{"compound": "LaPb", "space_group": "I41/amd, #141", "system": "(001) surface plane, 5.5 Å film", "method": "DFT (LDA)", "average DOS within approximately ±0.2 eV of the Fermi level [states/eV per atom]": 1.258}
{"compound": "Rh5Cu", "space_group": "P4/mmm, #123", "system": "(101) surface plane, 10.4 Å film", "method": "MS-PBEl", "average DOS within approximately ±0.2 eV of the Fermi level [states/eV per atom]": 1.393}
{"compound": "Pd3Ni", "space_group": "I4/mmm", "system": "(100) surface, 7.6 Å film", "method": "MS1", "average DOS within approximately ±0.2 eV of the Fermi level [states/eV per atom]": 0.912, "spin polarisation near the Fermi level [%]": -45.87, "max. atomic spin moment m_s [Bohr magnetons]": 1.356}
{"compound": "Ti2Co2Pd", "space_group": "P4/mbm, #127", "system": "(100) surface plane, 10.1 Å film", "method": "DFT-HSE06", "average DOS within approximately ±0.2 eV of the Fermi level [states/eV per atom]": 0.599}